rev-vdW-DF2 predicts that PtTeS in P3m1 has a V/N of 20.9 Å^3/atom.
MACE-MPA-0+D3(BJ) (machine-learned potential) gives HfTiFe3As2 in R3m (1 + 1 superlattice) a V/N of 13.2 Å^3/atom.